Simulation summary

Hf₃ZrS₈ (C2/m, no. 12), free-standing 2D crystal, number of layers: 2; SevenNet-l3i5+D3(BJ) (machine-learned potential); cleavage energy E_cl 0.40 J m⁻²
NiO (P42/mmc), (101) surface, 12.1 Å film; r2SCAN; work function Φ 5.03 eV [expt.: NiO (Fm-3m): work function 6.3 eV (photoemission spectroscopy)]
Fe4Co, (100) film, about 11 Å thick ({211} on the underlying cubic axes), with Ru for the outermost Fe; PBEsol; work function Φ 4.85 eV
RbKNb2O6 (Amm2), N substituting for O (site 4 of 4), 8.33% N; PBEsol; total spin magnetic moment of the cell 1 μ_B; maximum site-projected spin moment 0.517 μ_B
MnFeGe₄ (I422, no. 97); PBE; net spin moment 0.41 μ_B/atom
(100) GeSiO₄ surface (P-42₁m, no. 113), t_film = 6.5 Å; PBEsol; ionization potential 8.52 eV
Zn₂GaAlIn₂O₈ (C2/m, no. 12); PBE+D3 (remark: doubtful: it includes the strain energy of another functional's geometry); ΔE_f -1.86 eV per atom
Co₃Ni₂Si₁₀ (C2/m, no. 12); LDA; density of states N(E) averaged over approximately E_F ± 0.4 eV 0.207 states/eV per atom
CoAl6 (Immm), (010) surface, 5.6 Å film; PET-OMat-S (machine-learned potential); surface energy 1.13 J m⁻²
Ti2VN3 (I4/mmm), (001) surface, 12.5 Å film; r2SCAN; work function Φ 3.03 eV
CaZn₄Cu (Cmmm, no. 65); PBEsol; ΔE_f -0.23 eV per atom
Pb₂Ge₅Si₅ (P3m1, no. 156), gallium dopant on a lead site (site 2 of 2), substituted fraction x = 1/6; PBEsol; density of states N(E) averaged over approximately E_F ± 0.4 eV 0.102 states/eV per atom
TaNbAsP (Imm2, no. 44); PBEsol; atomic volume 16.3 A^3/atom
B20 CoSi (P213); LDA; atomic volume 10.3 A^3/atom
Ga2AlP3 (I-4m2); r2SCAN; lattice parameter along the a axis 3.863 Å; unit-cell parameter c 16.38 Å; D_calc 3.525 g/cm^3; average nearest-neighbour interatomic distance 2.364 Å; average distance d_avg from P to the 4 nearest atoms 2.365 Å
BiSbTe₃ (P2/m, no. 10), free-standing 2D crystal, 1L; PBE+D3; harmonic mean of the directional hole effective masses 0.627 m_0
TiMoS₃Se (P3m1, no. 156); LDA (remark: doubtful: the average over energy may be far from the value at the Fermi level itself, and can even change the other way); density of states N(E) averaged over approximately E_F ± 0.4 eV 0.282 states/eV per atom
SnPb₃Ge₄Si₄ (Cm, no. 8); PBEsol; ΔE_f 0.22 eV per atom
LiNa₃O₂ (Ibam, no. 72); MACE-MPA-0 (machine-learned potential); ΔE_f -1.22 eV per atom
InGaAl₂SiO₈ (Cm, no. 8); SevenNet-0 (machine-learned potential); Voigt–Reuss–Hill shear modulus 69.39 GPa; Young's modulus (Voigt–Reuss–Hill average) 181.1 GPa; highest Γ-point phonon frequency of the simulation cell 825.3 cm^-1; ΔH_mix relative to Ga₂Al₂SiO₈ (C2/m) and In₂Al₂SiO₈ (C2/m) 14.87 meV/atom; VRH Poisson's ratio 0.305; longitudinal wave velocity of the polycrystalline aggregate 7.263 km s⁻¹
(010) CoNiAs₂ surface (Pnnm, no. 58), t_film = 12.5 Å; r2SCAN; density of states N(E) averaged over approximately E_F ± 0.2 eV 0.573 states/eV per atom
(11-20) CdZnO₂ surface (R3m, no. 160), t_film = 6.6 Å; LDA; surface energy 0.91 J m⁻²
SnGeS4 (P2/m); PBE0@PBE; calculated energy band gap 2.28 eV
W3S5Te (Cm), sheet, 2 layers; HSE06@PBE (remark: doubtful); ionization potential 4.59 eV